Relaxed structures from a DFT study of Pd on Mg's site in MgZnSe2 (P-4m2)

They can include metastable forms and reference structures, such as a clean host or a free molecule. Learned potentials proposed many of the starting structures, and made any amorphous part.

A periodic cell (Mg11PdSe24Zn12, charge -1, atomic moments summing to 0.8 μB), relaxed in r2SCAN+rVV10:
48
Lattice="-4.0806 -8.1612 -5.8158 4.0806 -8.1612 5.8158 -8.1612 4.0806 5.8158" pbc="T T T"
Zn -2.045 -10.212 -2.88
Zn -6.132 -6.081 -2.879
Zn -2.092 -6.115 -2.905
Se -2.03 -12.275 -1.535
Se -2.034 -8.152 -1.506
Se -6.143 -8.145 -1.508
Se -6.15 -4.046 -1.483
Se -2.054 -4.039 -1.538
Mg -0.005 -12.354 0.01
Mg -4.089 -8.156 -0.011
Mg -0.003 -8.157 0.013
Mg -8.252 -4.083 -0.012
Mg -4.079 -4.063 -0.001
Se -4.084 -10.208 1.504
Se -0.017 -10.241 1.485
Se -8.17 -6.12 1.529
Se -4.088 -6.118 1.524
Se -0.035 -6.057 1.465
Se -8.191 -2.047 1.531
Se -4.068 -2.024 1.527
Se 0.05 -1.942 1.549
Se -0.046 -14.353 1.583
Zn -6.141 -10.281 2.898
Zn -2.042 -10.207 2.89
Zn 2.023 -10.143 2.892
Zn -6.132 -6.134 2.907
Zn -2.033 -6.117 2.901
Zn 1.997 -6.146 2.864
Zn -6.128 -2.041 2.893
Zn -1.987 -2.005 2.886
Se -6.128 -12.31 4.226
Se 2.052 -8.127 4.231
Se -6.136 -8.203 4.268
Se -2.033 -8.162 4.274
Se -6.126 -4.086 4.285
Se -2.04 -4.067 4.279
Se -6.133 0.002 4.264
Pd -8.135 -12.21 5.824
Mg -4.092 -8.187 5.792
Mg 0.066 -8.168 5.763
Mg -4.077 -4.088 5.809
Mg 0.012 -4.089 5.799
Mg -4.107 0.008 5.813
Mg -8.171 0.126 5.8
Se -4.092 -6.143 7.299
Se 0.029 -6.139 7.298
Se -4.098 -2.039 7.311
Zn -2.02 -6.127 8.658
